Simulation summary

Compound	Space group	Case	Theory	Result
cubic Cs2HfF6	Fm-3m, No. 225	-	SevenNet-0 (machine-learned potential)	polycrystalline longitudinal elastic wave velocity vl 2.099 km/s; polycrystalline transverse sound velocity 1.051 km/s; Debye temperature derived from elastic moduli 123.3 K
orthorhombic SrLi2SiTe4	I222, No. 23	-	PET-MAD-S 1.6 (machine-learned potential)	lowest optical phonon frequency at Γ (imaginary shown as negative) 53.35 cm⁻¹
hexagonal Co3N	-	-	DFT (LDA)	net magnetization 0.6 μB/atom
monoclinic PdNi7Si8	Cm, No. 8	biaxially strained by +2% in the (010) plane	MACE-MPA-0 (machine-learned potential)	volume per atom 13 Å³ per atom
hexagonal TiW2	P6_3/mmc, No. 194	-	DFT (LDA)	volume per atom 17 Å³ per atom
orthorhombic Fe3Ir	Immm, No. 71	-	DFT-r2SCAN	volume per atom 13 Å³ per atom
cubic VCu3	Fm-3m, No. 225	-	N12	polycrystalline transverse sound velocity 2.656 km/s; Debye temperature derived from elastic moduli 387.4 K
trigonal Hf2Ni3CuAl2	P3m1, No. 156	under an applied pressure of 3 GPa	SevenNet-0 (machine-learned potential)	volume per atom 14 Å³ per atom